Calculated properties

r2SCAN meta-GGA gives LaPdAuSn2 [P4/nmm] a volume per atom of 24 A^3/atom.
r2SCAN+rVV10 gives MoO2Cl2 [Fmm2] a K_0 of 25 GPa.
HSE06 hybrid DFT gives HfAs2O7 [R-3] a heat of formation of -2.0 eV per atom.
DFT (PBE) predicts that MnFe2Ir2Pt [P4/mmm] has a net magnetization of 0.0 μB/atom.
r2SCAN meta-GGA gives LiCuMnSe2 [P21/m] a net magnetization of 0.0 μB/atom.
r2SCAN meta-GGA predicts that Ti5Sn [P-62m] has a largest atomic magnetic moment of 0.39 μ_B, a saturation magnetization of 0.05 T and an abs(P(E_F)) of 17 %.
In the lab, CuMn2O4 (Fd-3m) shows a density of 5.01 g/cm³. r2SCAN+rVV10 gives CuMn2O4 [Imma] a mass density of 5.37 g/cm3, an energy above the convex hull of competing phases of 64 meV per atom and an E_coh of 4.92 eV per atom.
r2SCAN meta-GGA predicts that La2TiTaN5 [P4mm] has a mass density of 7.52 g/cm3, an energy above the convex hull of competing phases of 20 meV per atom, an E_coh of 6.55 eV per atom and a total DOS at the Fermi energy of 0.06 per eV per atom.
DFT (PBE) predicts that NdMg2Si2 [P4/mmm] (remark: 4f moments left out) has a net magnetization of 0.0 μB/atom.
r2SCAN meta-GGA predicts that Fe3Ge2B [P6/mmm] has a heat of formation of 0.0 eV per atom.
r2SCAN meta-GGA predicts that Mn4Co15Ga4Al14 [R-3m] (remark: the magnetic order is undecided) has a largest atomic magnetic moment of 3.38 μ_B, a saturation magnetization of 0.28 T, an abs(P(E_F)) of 0.0 % and an energy change from FM to the most stable non-FM ordering of 2 meV per magnetic atom.
HSE06 hybrid DFT gives cubic perovskite RbMgF3 a heat of formation of -3.4 eV per atom.
r2SCAN meta-GGA predicts that BaCu4AlGe3 [Cmcm] has a heat of formation of -0.2 eV per atom.
r2SCAN+U predicts that Mn2O3(OH) [Pmn21] has a heat of formation of -1.7 eV per atom.
r2SCAN meta-GGA predicts that Ti2CoH8 [I4/mmm] has a heat of formation of -0.1 eV per atom.
r2SCAN+rVV10 gives eitelite Na2Mg(CO3)2 a net magnetization of 0.0 μB/atom.
r2SCAN meta-GGA gives CsAuO2 [Pmmm] a volume per atom of 20 A^3/atom.
DFT (PBEsol) gives Ni6GaSe2 [I4mm] a mass density of 8.33 g/cm3 and a total DOS at the Fermi energy of 0.72 per eV per atom.
rev-vdW-DF2 gives RbKO [R-3m] an energy per unit area required to peel a layer from the bulk of 6.2 meV/Å².
r2SCAN+U gives KV4O5 [P1] a largest atomic magnetic moment of 2.21 μ_B, a saturation magnetization of 0.00 T and an energy change from FM to the most stable non-FM ordering of -199 meV per magnetic atom.
r2SCAN+rVV10 predicts that Li2MgSiSe4 [Pc] has a mass density of 3.38 g/cm3, an energy above the convex hull of competing phases of 0 meV per atom and an E_coh of 3.71 eV per atom.
DFT (PBE) predicts that RbNbF6 [R3m] has a heat of formation of -3.1 eV per atom.
HSE06 hybrid DFT gives tetragonal YOCl a calculated bandgap energy of 6.5 eV.
DFT (PBE) predicts that delafossite CuGaO2 [R-3m] has a net magnetization of 0.0 μB/atom.
r2SCAN meta-GGA gives CuAu3 [Pm-3m] a modulus of rigidity (G) of 28 GPa and a Young modulus of 79 GPa.
r2SCAN+rVV10 predicts that Eu4Bi2O [I4/mmm] (remark: the magnetic order is undecided) has a net magnetization of 4.0 μB/atom.
r2SCAN meta-GGA predicts that CaBe2AsP [P-3m1] has a net magnetization of 0.0 μB/atom.
HSE06 hybrid DFT gives Pb2InTaO6 [Fm-3m] a calculated bandgap energy of 3.7 eV.
DFT (PBE) predicts that Ta5Al3B [P63/mcm] has a heat of formation of -0.4 eV per atom.
r2SCAN+rVV10 gives RbLaZnTe3 [Cmcm] a mass density of 5.14 g/cm3, an energy above the convex hull of competing phases of 14 meV per atom and an E_coh of 3.70 eV per atom.
r2SCAN meta-GGA predicts that LiSr3SbO6 [R-3c] has a net magnetization of 0.0 μB/atom.
DFT (PBE) predicts that Na3AlH4I2 [Cmc21] has a volume per atom of 32 A^3/atom.